formula	symmetry	theory	remark	shear modulus (Hill average) [GPa]	Young's modulus (Hill average) [GPa]	elastic constant C11 [GPa]	elastic constant C12 [GPa]	elastic constant C13 [GPa]	elastic constant C33 [GPa]
tetragonal PtPd3Mn4	P4/mmm	PET-OMat-S (machine-learned potential)	not the ground state	43.18	115.6	163.5	74.11	116.5	145.7
tetragonal vanadium digermanide (VGe2)	I4/mmm	PET-OMAD-S (machine-learned potential)	-	99.64	241.3	213.0	124.8	73.13	284.0